When gaseous TeH(NCO) (name: hydrido(isocyanato)tellurium) is calculated with ωB97M-V//ωB97X-D3(BJ), the Te 5p character of the excess-electron orbital in the relaxed anion is 70 %, the N 2p character of the excess-electron orbital in the relaxed anion is 14 %, the O 2p character of the excess-electron orbital in the relaxed anion is 6 % and the r.m.s. radius of the attached electron's orbital in the geometry-optimised anion is 2.1 Å. We ran rev-vdW-DF2 on cyclo[C(CO)CHCHCHCH]* fragmentation to cyclo[CCHCHCHCH]* + CO* on the (211) surface of rhodium (remark: not checked against measurements) and found that its reaction energy relative to isolated adsorbed species, without coadsorbate interactions is -0.65 eV. When gaseous InMe2(NEt2) (name: (diethylamido)dimethylindium) is calculated with binary-encounter-Bethe (BEB) theory on Hartree-Fock orbitals with an ωB97M-V threshold (remark: not checked against measurements), the electron collisional ionisation rate coefficient in a Maxwellian plasma with kT_e = 2 eV is 8.9e-16 m³/s, the electron collisional ionisation rate coefficient in a Maxwellian plasma with kT_e = 3 eV is 5.6e-15 m³/s, the electron collisional ionisation rate coefficient in a Maxwellian plasma with kT_e = 5 eV is 3.2e-14 m³/s and the electron collisional ionisation rate coefficient in a Maxwellian plasma with kT_e = 10 eV is 1.6e-13 m³/s. When interstitial B at the Σ11 (113)[1-10] symmetric tilt grain boundary in fluorite CoSi2 (solute coverage 1.07 atoms/nm²) is calculated with PBEsol (remark: not checked against measurements), the minimum E_seg with respect to an equivalent bulk CoSi₂ site (negative if bound) is -1.51 eV. We ran HSE06 on a B dopant on a Mg site (B_Mg) in magnesium oxide (remark: this method missed its lab check) and found that its highest stable charge q is 1 e and its lowest stable charge state is -1 e. We ran PBE0-D3(BJ)/SMD//B3LYP-D4 with no outer waters on the aqueous equilibrium [Fe(H2O)6]³⁺ + CHO2⁻ ⇌ [Fe(CH2O2)(OH)(H2O)4]²⁺ + H2O (ligand, in any protonation state: formate) (remark: the same calculation in ωB97M-V/SMD missed its lab check; the method's mean absolute error on like measurements is 8.8 log units) and found that its common logarithm of the equilibrium binding constant at 25 °C is 12.8. We ran HSE06 on Sc at an interstitial site (Scᵢ) in silicon (charge +2, spin 1/2, about C3v symmetry, nucleus: Si with 4 Si at 2.35 Å, 5.97 Å from the atom with the most spin, mean of 3 alike) and found that its net unpaired spin inside the atomic Voronoi polyhedron is 0.006 electrons, its l = 0 projected spin population in the atom's PAW sphere is 0.001 electrons and its p-orbital spin population in the atom's PAW sphere is 0.002 electrons. We ran rev-vdW-DF2 on the ligand-dissociation step Mo(cyclo[CCHCHCHCH])(CO)₂(NO)* ⟶ Mo(CO)₂(NO)* + cyclo[CCHCHCHCH]* at the Mo(110) surface (remark: this method puts whole depositions too far uphill; a ligand is bound by another atom than usual) and found that its reaction energy relative to isolated adsorbed species, without coadsorbate interactions is 0.13 eV. We ran ωB97M-V//ωB97X-D3(BJ) on the gas-phase dissociation RuO2Br2⁻ → RuOBr2⁻ + O (remark: not checked against measurements; unsure, as CCSD(T) disagrees) and found that its 0 K dissociation energy is 3.94 eV. We ran rev-vdW-DF2//PBE0-D3(BJ) on the gas-phase reaction Al(CH3)I2 → AlI + CH3I (remark: the same calculation in ωB97M-V missed its lab check on main-group barriers) and found that its activation enthalpy at 298 K (one step) is 329.9 kJ/mol. We ran r²SCAN with HSE06 band edges on Ti on Si's site in HfSiO4 in I41/amd (with the pure elements as reservoirs) (remark: not checked against measurements) and found that its defect formation energy E^f for a mid-gap Fermi level is 0.23 eV and its most stable charge state with the Fermi level at midgap is 0.00 e. When a Sr dopant on a Hf site complexed with H at an interstitial site (Sr_Hf–Hᵢ) in baddeleyite-type hafnia (total magnetic moment 1 μB for q = -2 and 0 μB for q = -3) is calculated with HSE06 (remark: one charge is never the lowest (negative U); the pair isn't bound at some charges; the host also self-traps holes; such energies were too low in their lab check), the vertical emission energy for recombination of a valence band hole with the defect in charge state -3 is 1.20 eV and the vertical hole photoionization energy of the defect in charge state -2 is 5.09 eV.